Computed values

[r2SCAN] Ga4SnS7 (space group Pmn21): formation energy = -0.8 eV per atom
[r2SCAN] WTcIr2 (space group Cmcm): formation energy = -0.4 eV per atom